Simulation summary

According to r2SCAN ΔSCF on r2SCAN+rVV10 geometries, a surface Ru atom (bonded to 9 Ru, and to 2 C of the adsorbate; 0.1 Å above the adsorbate-free surface's top heavy atom) beside intact adsorbed CoCp2 on bare Ru(0001) (coverage 0.99 per nm²) (remark: its lab check passed, but had no case like this; may be in another magnetic state) has a core-level Ru 3d5/2 binding energy (from the Fermi level, calibrated to one measured line) of 279.31 eV, a core-level Ru 3d5/2 binding-energy shift (relative to the substrate's own line) of -0.69 eV, an initial-state part of the Ru 3d5/2 shift (relative to the substrate's own line) of -0.38 eV and a final-state (screening) part of the Ru 3d5/2 shift (relative to the substrate's own line) of -0.31 eV.